compound & symmetry & functional & K$_0$ [GPa] & lab value \\
\hline
Li3As & Fm-3m & PBE & 39 & - \\
Ba$_3$Mg$_2$CdB$_3$O$_9$F$_3$ & No. 146 & SevenNet-0 (machine-learned potential) & 75 & - \\
hafnium tungsten oxide HfWO$_5$ & No. 51 & PET-MAD-S 1.6 (machine-learned potential) & 200 & - \\
lonsdaleite Ge & - & CHGNet 0.3.0 (machine-learned potential) & 50 & Ge (phase not stated): bulk modulus 76.5 GPa (single crystal, 77.2 K, from single-crystal elastic constants) \\
cadmium zinc selenide CdZn$_5$Se$_6$ & No. 156 & LDA & 68 & - \\
Hf₄BNS₂ & P3̄m1 & PET-OMat-S (machine-learned potential) & 156 & - \\
Cu2NI & C2 & PET-OMAD-S (machine-learned potential) & 76 & - \\
HfGeO$_4$ & No. 65 & PBEsol & 228 & HfGeO4 (I41/a): bulk modulus 242 GPa \\
rock-salt VN & Fm-3m & PBE & 313 & VN (B1, Fm-3m): bulk modulus 268 GPa (film on MgO substrate, may not reflect bulk value) \\
BeZn3S3Se & P3m1 & PBEsol & 78 & - \\
ScZnInO4 & R3m & SevenNet-l3i5+D3(BJ) (machine-learned potential) & 145 & - \\
GaNb$_2$AsS$_4$ & No. 164 & PET-OMat-S (machine-learned potential) & 71 & - \\